Computed values

Crystal; Symmetry; System; Method; Electronic density of states near the Fermi level (within about 0.4 eV) [states/eV per atom]
VTi₃Si₄; Pmmm; Si_V×, 32-atom supercell; r²SCAN; 0.570
TiNbC₂; R3̄m; Ti_Nb×, 28-atom supercell; GGA-PBEsol; 0.297